Computed values

Calculations on PbGe₅ (P4̄m2) with HISS yield a volume of 25.0 Å³/atom.

With SevenNet-0 (machine-learned potential), we obtain for W₃Hg (Pm3̄n) a volume of 16.8 Å³/atom.

With PBEsol, we obtain for Au₂PdSn (R3m) a lowest optical phonon at the zone centre (negative if imaginary) of 73.47 cm⁻¹.

With PBEsol, we obtain for NbSiAs (P4/nmm) (-3% biaxial strain in the (110) plane, other dimensions held) a density of states within about 0.2 eV of the Fermi level of 0.182 states/eV per atom, a Drude plasma energy (mean over directions) of 2.526 eV, a resistivity times mean free path, ρλ (mean over directions) of 37.57 10⁻¹⁶ Ω m², an energy relative to the unstrained cell of 42.85 meV/atom and a mean in-plane stress, positive in tension of -15.65 GPa.